BaHo2NiO5 (Immm, no. 71), temperature: 300; Boltzmann equation in r²SCAN+U; mean fractional linewidth ⟨Γ/ω⟩ at T = 300 K from the r2SCAN+U phonon Boltzmann equation: 4.49 %; wave-like tunneling fraction of the lattice thermal conductivity at 300 K from the Boltzmann transport equation with r2SCAN+U: 12.81 %
SbTeI (C2/m); HSE; calculated band gap Eg: 1.20 eV; vs measured: SbTeI (phase not stated): optical gap 1.28 eV (in the basal plane, light polarised E perpendicular to c)
Cu2ZrGa (Fm-3m, no. 225), spin-orbit: if heavy; linear response in r²SCAN; electron-phonon coupling constant λ: 0.48
Ti5CuBi3 (P63/mcm); revTPSS; formation energy from the elements: -0.26 eV per atom
Ta3Sn (211) surface (Pm-3n, no. 223); r²SCAN; vacuum work function: 4.01 eV
Y6CN2 (20-1) surface (C2/m, no. 12); r²SCAN; surface formation energy: 0.95 J/m²
ZnPtO3 (R3c, no. 161); r²SCAN; mean atomic volume: 10.6 Å³ per atom
inverse trirutile Cr2WO6, temperature: 300, mass of: W, mass: 52.0; Boltzmann equation in r²SCAN+U, with W's mass set to 52; mean relative phonon linewidth at 300 K (BTE, r2SCAN+U, one element's mass changed): 0.86 %; coherence fraction κC/κL at 300 K (r2SCAN+U, BTE, one element's mass changed): 1.37 %; 4ph share of the total scattering rate of heat-carrying phonons at 300 K (r2SCAN+U phonon BTE, mass substitution on one element): 2.6 %; phonon MFP at 50% κL accumulation at 300 K from the r2SCAN+U BTE with the atomic mass of one element modified: 82.5 nm